Task: estimate the LAK on r2SCAN geometries result for a Zn atom (bonded to 4 O; 3.49 Å from the defect) at an O vacancy holding two H (charge +2; as one H on metal and a hydroxyl; the missing O was bonded to 2 In and 2 Zn; nearest metals In at 2.0 Å, Zn at 2.1 Å, In at 2.7 Å, Zn at 3.3 Å and Zn at 3.4 Å) in amorphous indium zinc oxide with an atomic In:Zn ratio of 2:1 (remark: such values missed their lab check; a learned potential made the glass).
Answer: ⁶⁷Zn quadrupolar coupling constant C_Q -24.4 MHz

Q: What does r2SCAN give for a Zn atom (bonded to 4 O; 3.46 Å from the defect) at interstitial H (charge +1; as a hydroxyl; nearest metals Zn at 2.4 Å, In at 2.7 Å, In at 2.9 Å, Zn at 2.9 Å and In at 2.9 Å) in InGaZnO₄ (amorphous) (remark: such values missed their lab check; a learned potential made the glass; includes a lasting rearrangement of the glass)?
A: The ⁶⁷Zn quadrupolar coupling constant C_Q is 18.6 MHz and the quadrupolar asymmetry is 0.74.

Q: What does r2SCAN give for a Zn atom (bonded to 4 O; 2.86 Å from the defect) at interstitial H (charge -1; as H on metal; nearest metals Zn at 1.7 Å, In at 1.9 Å, Zn at 2.8 Å, Zn at 2.9 Å and Zn at 3.2 Å) in In-Ga-Zn oxide (amorphous, 1:3:6 metal atomic ratio) (remark: such values missed their lab check; a learned potential made the glass; usually not the lowest form at this charge)?
A: The ⁶⁷Zn quadrupolar coupling constant C_Q is 25.5 MHz and the quadrupolar asymmetry is 0.07.

Task: estimate the HSE06 on r2SCAN geometries result for a Zn atom (bonded to 4 O; 3.72 Å from the defect) at interstitial H (charge -1; as a hydroxyl; nearest metals Ga at 2.3 Å, Ga at 2.4 Å, Zn at 2.6 Å, Zn at 2.6 Å and Zn at 2.6 Å) in amorphous In-Ga-Zn oxide (In:Ga:Zn = 2:1:1) (remark: such values missed their lab check; a learned potential made the glass; it may ionize in a larger cell; metals trap two of the electrons, and in HSE06 such forms are almost never as stable as charge +1).
Answer: ⁶⁷Zn quadrupolar coupling constant C_Q -10.5 MHz